First-principles data

compound & space group & functional & remark & static dielectric constant κ & expt. \\
\hline
LiMoO$_{2}$ & R-3m & r²SCAN+U and HSE06 & - & 16.7 & - \\
CdS$_{2}$Zn & I-42d & r2SCAN & - & 9.0 & - \\
K2Be2Si6O15 & Cmc21 & r2SCAN & - & 5.2 & - \\
N$_{2}$SiSr & P2$_{1}$/c & r2SCAN & - & 14.5 & - \\
Mg$_{2}$SeTe & Cm & r²SCAN and r²SCAN+rVV10 & - & 7.0 & - \\
CoMg$_{6}$MnO$_{8}$ & P4/mmm & r²SCAN+U and HSE06 & - & 11.3 & - \\
As$_{2}$Ca$_{4}$Te & Fd-3m & r²SCAN and r²SCAN+rVV10 & - & 9.0 & - \\
KLaO$_{12}$P$_{4}$ & P2$_{1}$ & r2SCAN & - & 6.8 & - \\
MnO$_{3}$S & P2$_{1}$/c & r²SCAN+U and HSE06 & - & 7.2 & - \\
Ba$_{2}$S$_{3}$ & I4$_{1}$md & r²SCAN and r²SCAN+rVV10 & - & 12.8 & - \\
TaON & I41md & r2SCAN & - & 31.8 & - \\
AgTaTeO6 & P-31c & r2SCAN & - & 13.5 & - \\
O$_{9}$Se$_{3}$Y$_{2}$ & P-1 & r2SCAN & - & 8.5 & - \\
Mg2HgZn2Se5 & I-4m2 & r²SCAN and r²SCAN+rVV10 & - & 10.6 & - \\
pyrochlore Lu$_{2}$O$_{7}$Ti$_{2}$ & - & r2SCAN & has imaginary modes & 285.0 & - \\
Hf$_{2}$N$_{2}$Se & P6$_{3}$/mmc & r2SCAN & - & 21.1 & - \\
SrMgZnF6 & P-31c & r2SCAN & - & 6.7 & - \\
Cs$_{3}$H$_{5}$Pd & P4/mbm & r2SCAN & - & 10.0 & - \\
TiSnO4 & Cm & r2SCAN & - & 35.3 & - \\
O$_{9}$P$_{3}$Sn & P312 & r2SCAN & - & 7.3 & - \\
S$_{3}$SnSr & Pnma & r2SCAN & - & 17.0 & - \\
Y2Ag2Se3S & Cm & r2SCAN & - & 17.2 & - \\
AsBaFMg & P4/nmm & r2SCAN & - & 13.5 & - \\
cubic BaF2 & Fm-3m & r2SCAN & - & 7.7 & static permittivity 7.32 (292 K, 500 Hz to 100 GHz) \\
C$_{3}$N$_{6}$Sc$_{2}$ & R-3c & r2SCAN & - & 11.2 & - \\
AgGaOS & P21/c & r2SCAN & has imaginary modes & 9.6 & - \\
CuGaMg$_{2}$S$_{4}$ & I-42m & r2SCAN & - & 7.6 & - \\
Lu$_{2}$O$_{3}$ & R-3c & r2SCAN & - & 14.3 & Lu2O3 (Ia-3): static permittivity 12.9 (polycrystal, 298 K) \\
Ca$_{3}$GaNa$_{3}$P$_{4}$ & P6$_{3}$mc & r2SCAN & - & 14.4 & - \\
chalcopyrite AgAlTe$_{2}$ & - & r²SCAN and r²SCAN+rVV10 & - & 9.4 & - \\
GaO$_{6}$RuSb & P4$_{2}$nm & r²SCAN and HSE06 & - & 14.6 & - \\
ZnAl2O4 spinel & Fd-3m & r2SCAN & - & 8.6 & static permittivity 8.5 (spinel, ceramic, microwave frequency) \\